Calculated properties

With DFT (r2SCAN), we obtain for ScTa5C6 (C2/m, no. 12) a bulk modulus B_0 of 312 GPa.